When Ca3MgNi (C2/m) is calculated with DFT-r2SCAN, the PDOS(E_F) of calcium 3d orbitals per eV per atom of Ca is 0.60 and the PDOS(E_F) of nickel 3d orbitals per eV per atom of Ni is 0.69.